With DFT (r2SCAN), we obtain for an O atom (of a hydroxyl; neighbours Ga at 1.89 Å (which has 4 O), Zn at 2.15 Å (4 O), Zn at 2.15 Å (5 O); H at 0.977 Å; 0.98 Å from the defect) at interstitial H (charge +1; as a hydroxyl; nearest metals Ga at 2.3 Å, Zn at 2.6 Å, Zn at 2.6 Å, Ga at 3.1 Å and Zn at 3.1 Å) in amorphous gallium zinc oxide with an atomic Ga:Zn ratio of 2:1 (remark: such values missed their lab check; a learned potential made the glass) a nuclear quadrupole coupling constant C_Q of ¹⁷O of -6.17 MHz and a η_Q of 0.83.